| crystal | symmetry | case | method | remark | result |
|---|---|---|---|---|---|
| S₃Sc₄ | No. 166 | spin-orbit: if heavy | isotropic Eliashberg theory in r2SCAN | - | T_c (iso. Eliashberg, r2SCAN, incl. any SOC correction) 0.2 K |
| In₃S₆Sc | No. 141 | - | r2SCAN meta-GGA | without LO-TO splitting | highest Γ-point phonon frequency 373 cm⁻¹ |